First-principles data

Within r²SCAN, HfZr3O8 in P1 is found to have a highest mode slope of 3.2 cm-1/GPa, a highest mode Gruneisen parameter of 0.92, a least Gruneisen parameter of modes from 50 cm-1 of 0.7 and a bulk modulus of 209 GPa.